Calculated properties

Formula	Symmetry	System	Theory	Remark	Result
silicon	No. 227	(111) cleavage through a layer of substitutional Sn on Si sites, 1.95 Sn atoms/nm² (1 per 4 primitive surface cells), charge-neutral supercell, cleaved between atomic layers 2.36 Å apart	PBEsol on rescaled r2SCAN geometries	not checked against measurements; may depend on the slab's thickness; less certain, as the guest may lift the face's reconstruction	change in the relaxed work of separation per Sn atom (its segregation energy from the crystal to the new surface, negative if it embrittles) -0.71 eV; relative change in the relaxed work of separation (from the pure crystal's) -7.9 %; relaxed work of separation (both faces together) 2.61 J/m²
gold	No. 225	(111) cleavage through a layer of substitutional Sn on Au sites, 3.39 Sn atoms/nm² (1 per 4 primitive surface cells), charge-neutral supercell, cleaved between atomic layers 2.38 Å apart	r2SCAN+rVV10 on r2SCAN geometries	the same calculation in r2SCAN missed its lab check	change in the relaxed work of separation per Sn atom (its segregation energy from the crystal to the new surface, negative if it embrittles) -0.80 eV; relative change in the relaxed work of separation (from the pure crystal's) -17.8 %
copper	No. 225	(110) cleavage through a layer of substitutional Sn on Cu sites, 2.77 Sn atoms/nm² (1 per 4 primitive surface cells), charge-neutral supercell, cleaved between atomic layers 1.26 Å apart	r²SCAN	this method missed its lab check	change in the relaxed work of separation per Sn atom (its segregation energy from the crystal to the new surface, negative if it embrittles) -1.63 eV; relative change in the relaxed work of separation (from the pure crystal's) -19.7 %